{"formula": "clean Ge(001)-(2×1) apart from the reaction site", "case": "reaction BCl2* → BCl* + Cl* (decomposition of an adsorbed fragment; the group's Cl moves to a surface Ge atom that is two bonds from its site, and its B atom bonds to a surface Ge atom that is two bonds from its site) at the two atoms of one dimer (Ge-BCl2 and Ge-Cl), 2.56 nm² supercell", "xc": "transition-state theory on HSE06-D3(BJ)//r2SCAN+rVV10", "remark": "r2SCAN+rVV10 missed its lab check on barriers", "log10 k (k in s⁻¹) at 300 °C": 0.9, "log10 k (k in s⁻¹) at 400 °C": 2.7, "log10 k (k in s⁻¹) at 500 °C": 4.0}
{"formula": "α-cristobalite SiO2(101) with 4.9 single silanols per nm²", "case": "reaction O-H* + GaMe3 → O-GaMe2* + CH4 (first ligand exchange), 1.63 nm² cell", "xc": "transition-state theory on HSE06-D3(BJ)//r2SCAN+rVV10", "remark": "r2SCAN+rVV10 missed its lab check on barriers", "base-10 logarithm of the rate constant (s⁻¹) at 300 °C, with the adsorbed state as the initial state": 7.0, "base-10 logarithm of the rate constant (s⁻¹) at 400 °C, with the adsorbed state as the initial state": 7.9}
{"formula": "otherwise H-covered Si(001)-2×1", "case": "reaction PH3(g) → PH2* + H* (dissociative adsorption) at the two atoms of one dimer (bare Si and bare Si), 2.36 nm² cell", "xc": "transition-state theory on HSE06-D3(BJ)//r2SCAN+rVV10 with a ωB97M-V cluster correction", "remark": "r2SCAN+rVV10 missed its lab check on barriers", "base-10 logarithm of the rate constant (s⁻¹) at 800 °C, with the adsorbed state as the initial state": 8.8, "base-10 logarithm of the rate constant (s⁻¹) at 1000 °C, with the adsorbed state as the initial state": 9.4}
{"formula": "β-Si3N4(0001) with 6.0 F and 6.0 NH per nm²", "case": "etch step (*N)2SiF2 + HF(g) → (*N)SiF3 + *NH (HF breaking the Si-N back bond; once the site has reacted with 1 HF; the site also has a dative bond to *NH2), 1.50 nm² cell", "xc": "transition-state theory on HSE06-D3(BJ)//r2SCAN+rVV10", "remark": "r2SCAN+rVV10 missed its lab check on barriers; a lower adsorbed state, with the proton already passed, may exist", "log10 of the forward rate constant (s⁻¹) at 25 °C, starting from the adsorbed reactant": -4.9, "log10 of the forward rate constant (s⁻¹) at 250 °C, starting from the adsorbed reactant": 2.3, "log10 of the forward rate constant (s⁻¹) at 600 °C, starting from the adsorbed reactant": 6.1}
{"formula": "4H-SiC(0001), with one H on each top Si atom", "case": "etch step (*C)3SiH + H2O(g) + H2O(g) → (*C)3Si(OH) + H2(g) + H2O(g) (H2O replacing H, with a second H2O as the proton's relay), 0.98 nm² cell", "xc": "transition-state theory on HSE06-D3(BJ)//r2SCAN+rVV10 with a CCSD(T) cluster correction", "remark": "r2SCAN+rVV10 missed its lab check on barriers; on the hexagonally stacked one of this polytype's two terraces", "log10 of the forward rate constant (s⁻¹) at 25 °C, starting from the adsorbed reactant": -16.0, "log10 of the forward rate constant (s⁻¹) at 250 °C, starting from the adsorbed reactant": -5.6, "log10 of the forward rate constant (s⁻¹) at 600 °C, starting from the adsorbed reactant": -0.2}
{"formula": "otherwise H-covered Si(001)-2×1", "case": "reaction Si2H6(g) → SiH3* + SiH3* (dissociative adsorption) at neighbouring atoms of two dimers in one row (bare Ge and bare Ge), 2.36 nm² cell", "xc": "transition-state theory on HSE06-D3(BJ)//r2SCAN+rVV10", "remark": "r2SCAN+rVV10 missed its lab check on barriers", "base-10 logarithm of the rate constant (s⁻¹) at 800 °C, with the adsorbed state as the initial state": 9.6, "base-10 logarithm of the rate constant (s⁻¹) at 1000 °C, with the adsorbed state as the initial state": 9.9}
{"formula": "clean Si(001)-2×1 terminated by a monolayer of Ge", "case": "reaction S (adatom) + Ge (top layer) → S (top layer) + Ge (adatom) (an adatom's exchange into the top layer), 2.36 nm² supercell", "xc": "transition-state theory on HSE06-D3(BJ)//r2SCAN+rVV10", "remark": "not checked against measurements; a spin crossing wasn't calculated; its electronic state is in doubt", "log10 k (k in s⁻¹) at 400 °C": 4.8, "log10 k (k in s⁻¹) at 600 °C": 6.7, "log10 k (k in s⁻¹) at 800 °C": 7.9, "log10 k (k in s⁻¹) at 1000 °C": 8.8}
{"formula": "Mo(110) at a terrace loading of 8.0 F/nm²", "case": "etch step *MoF3 + *F → MoF4(g) (the Mo is an adatom, and takes F from the terrace), 1.12 nm² supercell", "xc": "transition-state theory on r2SCAN+rVV10", "remark": "not checked against measurements; the products lie above the transition state", "log10 k for crossing the barrier at 25 °C (k in s⁻¹)": 6.9, "log10 k for crossing the barrier at 250 °C (k in s⁻¹)": 9.4, "log10 k for crossing the barrier at 600 °C (k in s⁻¹)": 10.7}
{"formula": "otherwise clean Si(001)-2×1, with one Ga atom just under the site", "case": "reaction H* + H* → H2(g) (recombinative desorption) at the two atoms of one dimer (Si-H and Si-H), 2.36 nm² cell", "xc": "transition-state theory on HSE06-D3(BJ)//r2SCAN+rVV10", "remark": "r2SCAN+rVV10 missed its lab check on barriers", "log10 k (k in s⁻¹) at 400 °C": -4.8, "log10 k (k in s⁻¹) at 600 °C": -0.6, "log10 k (k in s⁻¹) at 800 °C": 2.0, "log10 k (k in s⁻¹) at 1000 °C": 3.8}
{"formula": "bare InP(110) surface", "case": "reaction Ga (adatom) + In (top layer) → Ga (top layer) + In (adatom) (an adatom's exchange into the top layer), 1.47 nm² supercell", "xc": "transition-state theory on HSE06-D3(BJ)//r2SCAN+rVV10", "remark": "not checked against measurements", "log10 k (k in s⁻¹) at 400 °C": 3.9, "log10 k (k in s⁻¹) at 550 °C": 5.4, "log10 k (k in s⁻¹) at 700 °C": 6.5}
{"formula": "clean bixbyite In₂O₃(111)", "case": "ligand transfer O* + SF4 → O-SF3* + F*, which hands F to a top In atom (originally bonded to 5 O), 1.78 nm² supercell", "xc": "transition-state theory on ωB97M-V//r2SCAN+rVV10", "remark": "not checked against measurements; a lower path may exist; the ligand ends on another atom", "base-10 logarithm of the forward rate constant in s⁻¹ at 150 °C, with the adsorbed state as the initial state": 11.0, "base-10 logarithm of the forward rate constant in s⁻¹ at 250 °C, with the adsorbed state as the initial state": 11.2, "base-10 logarithm of the forward rate constant in s⁻¹ at 350 °C, with the adsorbed state as the initial state": 11.4}
{"formula": "bare TiN(100)", "case": "reaction SiMe3Cl → SiMe3* + Cl* (dissociative adsorption), 1.16 nm² cell", "xc": "transition-state theory on r2SCAN+rVV10", "remark": "this method missed its lab check on barriers; its electronic state is in doubt", "base-10 logarithm of the rate constant (s⁻¹) at 100 °C, with the adsorbed state as the initial state": 1.6, "base-10 logarithm of the rate constant (s⁻¹) at 200 °C, with the adsorbed state as the initial state": 4.0, "base-10 logarithm of the rate constant (s⁻¹) at 300 °C, with the adsorbed state as the initial state": 5.6, "base-10 logarithm of the rate constant (s⁻¹) at 400 °C, with the adsorbed state as the initial state": 6.7}
{"formula": "α-phase Al₂O₃(0001) surface after hydroxylation, with an areal density of bridging OH of 15.3 nm⁻²", "case": "reaction O-H* + MoF6 → O-MoF5* + HF (first ligand exchange), 1.37 nm² supercell", "xc": "transition-state theory on r2SCAN+rVV10", "remark": "this method missed its lab check on barriers", "log₁₀ of the first-order rate constant for crossing the barrier from an intermediate, in s⁻¹, at 100 °C": 9.1, "log₁₀ of the first-order rate constant for crossing the barrier from an intermediate, in s⁻¹, at 200 °C": 10.1, "log₁₀ of the first-order rate constant for crossing the barrier from an intermediate, in s⁻¹, at 300 °C": 10.8, "log₁₀ of the first-order rate constant for crossing the barrier from an intermediate, in s⁻¹, at 400 °C": 11.2}